Simulation summary

Compound	Symmetry	Functional	net magnetic moment μ [μB per atom]
tetragonal ThZrBi	#139	r2SCAN+rVV10	0.00
tetragonal Pb2FeVO6	#107	r2SCAN+U	0.00
monoclinic hafnium tetrafluoride (HfF4)	#15	r²SCAN	0.00
TaHS	R-3m	r²SCAN	0.00
AsPSe3	P3	r²SCAN	0.00
CsTaO2(OH)2	P31m	r²SCAN	0.00
LiIn3	P63/mmc	GGA-PBE	0.00
tetragonal K2Pd2In	#129	r²SCAN	0.00
LuIr2BeB	I4mm	r²SCAN	0.00
orthorhombic Ca2HfTe4	#65	r²SCAN	0.00
InCrTe3	R3c	r2SCAN+rVV10	0.60
rhombohedral LiCdInS2	#160	r²SCAN	0.00